DFT results

Crystal & Symmetry & Theory & Density of states at the Fermi level [per eV per atom] \\
\hline
Ba3SmIr2O9 & P63/mmc & r²SCAN & 0.28 \\
CaYIrGe2 & C2/m & r²SCAN & 0.34 \\
Sr2Pt6GeSi & C2/m & r²SCAN & 0.27 \\
SrY3S4 & Cmmm & r²SCAN & 0.39 \\